Simulation summary

r²SCAN on r²SCAN+rVV10 geometries predicts that Gd_Ga substitutional defect at the 180° DW on (10-10) in wz-GaN (zigzag-type IDB*, defect charge state 0, defect coverage of one per 99 Å² of wall, planar wall displacement) (remark: not checked against measurements) has an energy barrier for the DW to step through the point defect, easy direction of motion of 3.389 eV, an energy barrier for the DW to step through the point defect, hard direction of motion of 3.598 eV, an overall energy barrier for the domain wall to pass the defect, easier direction of 3.530 eV, an overall migration barrier of the domain wall past the defect in the harder direction of 3.598 eV and an activation energy for motion of an equal area of pristine domain wall of 3.418 eV.
r²SCAN-D4//ωB97X-D3(BJ) predicts that the gas-phase dissociative electron attachment e⁻ + SeH(NHMe) → Se(NHMe) + H⁻ (remark: not checked against measurements) has a thermodynamic threshold (T = 0 K) of 1.98 eV.